DFT-PBEsol gives InGaAsSb in Pmm2 (+1.6% biaxial strain in the (100) plane, other dimensions held) an average distance from each atom to its closest neighbor of 2.609 Å, a minimum first-shell distance around Sb of 2.671 Å and a d_max from Sb to its first coordination shell of 2.800 Å.